NiCo₃Si₈ (No. 221) was studied in r2SCAN, where its G-modulus equals 86.0 GPa, its elastic modulus (E) equals 225 GPa, its Poisson's coefficient ν equals 0.31, its mass density equals 5.06 g/cm^3, its bulk modulus B equals 195 GPa and its elastic anisotropy (universal index) equals 0.64. Within r2SCAN, Ni₅Co (No. 12) is found to have a G-modulus of 107 GPa, an elastic modulus (E) of 277 GPa, a Poisson's coefficient ν of 0.29, a mass density of 9.25 g/cm^3, a bulk modulus B of 221 GPa and an elastic anisotropy (universal index) of 0.98. Within r²SCAN+rVV10, Sn₂MgSe₄ (No. 5) is found to have a G-modulus of 8.4 GPa, an elastic modulus (E) of 22.2 GPa, a Poisson's coefficient ν of 0.33, a mass density of 4.66 g/cm^3, a bulk modulus B of 17.7 GPa and an elastic anisotropy (universal index) of 5.6. Within r²SCAN+rVV10, In₂ZnTeS₃ (No. 10) is found to have a G-modulus of 18.1 GPa, an elastic modulus (E) of 46.6 GPa, a Poisson's coefficient ν of 0.29, a mass density of 4.85 g/cm^3, a bulk modulus B of 33.5 GPa and an elastic anisotropy (universal index) of 2.4. K₂P₂S₆ (No. 71) was studied in r²SCAN+rVV10, where its G-modulus equals 7.0 GPa, its elastic modulus (E) equals 18.5 GPa, its Poisson's coefficient ν equals 0.31, its mass density equals 2.19 g/cm^3, its bulk modulus B equals 15.8 GPa and its elastic anisotropy (universal index) equals 5.2. Sc₃BiTe₂ (No. 139) was studied in r²SCAN+rVV10, where its G-modulus equals 36.9 GPa, its elastic modulus (E) equals 93.7 GPa, its Poisson's coefficient ν equals 0.27, its mass density equals 6.45 g/cm^3, its bulk modulus B equals 67.9 GPa and its elastic anisotropy (universal index) equals 1.8. Within r2SCAN, ScNb3S6 (P6322) is found to have a G-modulus of 64.1 GPa, an elastic modulus (E) of 157 GPa, a Poisson's coefficient ν of 0.22, a mass density of 4.52 g/cm^3, a bulk modulus B of 92.7 GPa and an elastic anisotropy (universal index) of 0.10. Within r2SCAN, RhCeSb (No. 62) is found to have a G-modulus of 38.4 GPa, an elastic modulus (E) of 102 GPa, a Poisson's coefficient ν of 0.33, a mass density of 8.95 g/cm^3, a bulk modulus B of 97.0 GPa and an elastic anisotropy (universal index) of 0.35. Within r²SCAN+U, Sr2CrTaO6 (Fm-3m) is found to have a G-modulus of 115 GPa, an elastic modulus (E) of 286 GPa, a Poisson's coefficient ν of 0.24, a mass density of 6.81 g/cm^3, a bulk modulus B of 182 GPa and an elastic anisotropy (universal index) of 0.08. When SnCdCu2S4 (I-42m) is measured, the density is 4.75 g/cm³ (tetragonal, experimental). stannite SnCdCu₂S₄ was studied in r2SCAN, where its G-modulus equals 25.6 GPa, its elastic modulus (E) equals 68.5 GPa, its Poisson's coefficient ν equals 0.34, its mass density equals 4.76 g/cm^3, its bulk modulus B equals 71.9 GPa and its elastic anisotropy (universal index) equals 0.98. Within r2SCAN, PtRh₂V₃ (No. 74) is found to have a G-modulus of 115 GPa, an elastic modulus (E) of 295 GPa, a Poisson's coefficient ν of 0.28, a mass density of 11.2 g/cm^3, a bulk modulus B of 226 GPa and an elastic anisotropy (universal index) of 1.2. Within r2SCAN, FeNi6Ga (P4/mmm) is found to have a G-modulus of 99.8 GPa, an elastic modulus (E) of 258 GPa, a Poisson's coefficient ν of 0.29, a mass density of 9.04 g/cm^3, a bulk modulus B of 206 GPa and an elastic anisotropy (universal index) of 0.96. Within r2SCAN, Rh₃Co₂La₂B₄ (No. 69) is found to have a G-modulus of 95.3 GPa, an elastic modulus (E) of 244 GPa, a Poisson's coefficient ν of 0.28, a mass density of 8.50 g/cm^3, a bulk modulus B of 184 GPa and an elastic anisotropy (universal index) of 0.06. Within r2SCAN, ZnMg₂Se₂S (No. 36) is found to have a G-modulus of 21.4 GPa, an elastic modulus (E) of 57.1 GPa, a Poisson's coefficient ν of 0.33, a mass density of 3.53 g/cm^3, a bulk modulus B of 57.5 GPa and an elastic anisotropy (universal index) of 0.07. Within r2SCAN, CuSr₂P₂ (No. 12) is found to have a G-modulus of 40.5 GPa, an elastic modulus (E) of 99.4 GPa, a Poisson's coefficient ν of 0.23, a mass density of 4.35 g/cm^3, a bulk modulus B of 60.8 GPa and an elastic anisotropy (universal index) of 0.40. La4SiTe2S (P2/m) was studied in r²SCAN+rVV10, where its G-modulus equals 35.9 GPa, its elastic modulus (E) equals 90.9 GPa, its Poisson's coefficient ν equals 0.27, its mass density equals 5.88 g/cm^3, its bulk modulus B equals 64.6 GPa and its elastic anisotropy (universal index) equals 1.8.